Calculated properties

Q: What does PBEsol give for HfMo5CN5 in P3m1 (-3% (11-20) biaxial strain)?
A: The calculated band gap is 0.00 eV.

Task: estimate the PET-OMAD-S (machine-learned potential) result for TiSiC2 in P3m1.
Answer: bulk modulus 181 GPa

Task: estimate the LDA result for Ti4NbN5 in I4/mmm (remark: doubtful).
Answer: density of states within about 0.2 eV of the Fermi level 0.416 states/eV per atom

Q: What does GLLB-SC give for LiNbO2 in P63/mmc (+1% biaxial strain in the (11-20) plane)?
A: The calculated smallest direct gap is 2.274 eV.